First-principles data

Compound	Symmetry	System	Functional	Remark	Result
a-In–Ga–Zn–O with cation ratio In:Ga:Zn = 2:1:2	-	O atom (bonded to 2 Ga and 1 Zn; 2.66 Å from the defect) at an O vacancy holding one H (charge -1; as H on metal; the missing O was bonded to 3 In and 1 Ga; nearest metals Ga at 1.8 Å, In at 2.2 Å, In at 2.4 Å, In at 2.5 Å and Ga at 3.4 Å)	HSE06 on r2SCAN geometries	such values missed their lab check; a learned potential made the glass; it may ionize in a larger cell; metals trap two of the electrons, and in HSE06 such forms are almost never as stable as charge +1	¹⁷O NMR quadrupolar coupling parameter C_Q 4.76 MHz
gaseous CrO2Et2	-	name: diethyldioxochromium	PBE0-D3(BJ)//ωB97X-D3(BJ)	not checked against measurements; the double hybrid and the other functionals disagree	VIE 9.94 eV
beta-Ga2O3	C2/m	Fe on Ga's site next to Si on Ga's site, charge +1, spin 5/2, on the Ga site with 4 O at a mean 1.84 Å and the Ga site with 6 O at a mean 2.00 Å, about Cs symmetry, nucleus: Ga with 4 O at 1.83 to 1.86 Å, 3.28 Å from the atom with the most spin, mean of 2 alike	HSE06	the isotropic part lacks core polarization	A_iso(⁶⁹Ga) 4.52 MHz; axial hyperfine coupling constant b of ⁶⁹Ga (with A∥ = a + 2b) 0.74 MHz
K_i in amorphous Ru80P20	-	geometry-optimized from the largest cavities, site average	RPBE on r2SCAN geometries	not checked against measurements; a learned potential made the glass	dissolution energy relative to bulk K 3.83 eV
HfZrO4	Pc	Y–Al complex (YHf–AlHf), polar orthorhombic phase, Hf and Zr in alternate (001) planes, charge -1, spin 1/2, about C1 symmetry, nucleus: Al with 6 O at 1.90 to 2.01 Å, part of the defect, 1.9 Å from the atom with the most spin	PBEsol on HSE06 geometries	this charge is never the stable one; the isotropic part lacks core polarization	a_iso(²⁷Al) -24.7 MHz; b(²⁷Al) = (A∥ − A_iso)/2 0.81 MHz
elementary step CH2CHCH* → CHCHCH* + H* on δ-phase Ni2Si(100) in the b < a < c axis setting (Ni termination) with Si pre-adsorbed at 15.3 per nm²	-	surface cell area 1.05 nm²	r2SCAN+rVV10//rev-vdW-DF2	the same calculation in rev-vdW-DF2 missed its lab check on clean surfaces' barriers	transition-state energy relative to the separately adsorbed products 1.37 eV; ΔETS relative to the clean surface (gas-phase reference for both) 0.69 eV
Al0.75Sc0.25N:O in the held-flat layered hexagonal structure, O on 6.25% of anion sites, compensating cation vacancies on 2.08% of cation sites	-	0% biaxial strain relative to the wurtzite phase's (0001) plane, one Al35Sc12N45O3 SQS cell	r2SCAN	not checked against measurements	cell parameter a 3.225 Å; c-axis lattice constant 4.481 Å
Ge(110) with one H bonded to every outermost Ge atom	-	etch step Br2(g) → Br (held as an anion, near the surface but with no covalent bond to it) + Br (on the site's own Ge and its neighbour Ge), with the surface's Ge-Ge parted (the first reaction of Br2 near the Ge-Ge back bond of (*Ge)(*GeH)2GeBr), 1.36 nm² surface cell	RPBE//r2SCAN+rVV10	not checked against measurements	binding energy of the reactant on the surface before reaction (negative if bound) -0.03 eV; reaction energy with the separated reactants as the zero of energy 1.02 eV